{"formula": "monoclinic Ge5Si11", "sg": "Cm", "xc": "SCAN0", "calculated widest gap near the Fermi level [eV]": 1.892, "calculated gap between filled and empty levels [eV]": 1.892}
{"formula": "rhombohedral Zn2Cd2S3Se", "sg": "R3m", "case": "indium-on-cadmium substitution (InCd) (site 1 of 2), 1 in 8", "xc": "r²SCAN", "substitution energy [eV]": 1.2}
{"formula": "monoclinic YDS", "sg": "P21/m", "case": "lutetium-on-yttrium substitution (LuY), 1 in 8", "xc": "GGA-PBEsol", "remark": "doubtful: the cell isn't fully relaxed", "substitution energy [eV]": 0.3}
{"formula": "TlSe-type InGaTe2", "sg": "I4/mcm", "case": "Be substituting for Ga, 1 in 8", "xc": "BEEF-vdW", "remark": "doubtful: it includes the strain energy of another functional's geometry", "substitution energy [eV]": 0.8}